When monoclinic KCdClBr$_{2}$ (P2$_{1}$/m, no. 11) is calculated with PBEsol, the Hill shear modulus is 6.66 GPa, the polycrystalline Young's modulus (Hill) is 17.45 GPa, the Poisson's ratio ν$_{H}$ in the Hill approximation is 0.310, the aggregate compressional wave velocity V$_{P}$ is 2.518 km s⁻¹ and the polycrystalline transverse sound velocity is 1.321 km s⁻¹. When rhombohedral Zn$_{5}$S$_{2}$Se$_{2}$Te (R3m, no. 160) (+1.5% biaxial strain in the (10-10) plane) is calculated with Stillinger-Weber (force field), the E$_{strained}$ − E$_{unstrained}$ is 4.545 meV/atom and the mean in-plane stress (negative in compression) is 2.074 GPa. We ran r2SCAN on tetragonal MgNiO$_{2}$ (I4$_{1}$/amd, no. 141) (+2% biaxial strain in the (001) plane) (remark: not the ground state; without LO-TO splitting) and found that its highest optical phonon frequency at Γ is 529 1/cm. When orthorhombic CdMgS$_{2}$ (Pmn2$_{1}$, no. 31) (+1.2% uniaxial strain along [001]) is calculated with r2SCANh, the calculated E$_{gap}$ is 3.04 eV.